First-principles data

DFT (r2SCAN) gives an O atom (bonded to 1 Ga and 3 Zn; 3.03 Å from the defect) at an O vacancy holding two H (charge +2; as one H on metal and a hydroxyl; the missing O was bonded to 1 In, 1 Ga and 2 Zn; nearest metals Ga at 1.8 Å, In at 2.1 Å, Zn at 2.4 Å, Zn at 2.5 Å and In at 3.5 Å) in InGaZnO₄ (amorphous, quench rate = 270 K/ps) (remark: such values missed their lab check; a learned potential made the glass; the sign means little, as η is near 1) a ¹⁷O NMR quadrupolar coupling parameter C_Q of 2.69 MHz and a quadrupolar asymmetry parameter ηQ of 0.91.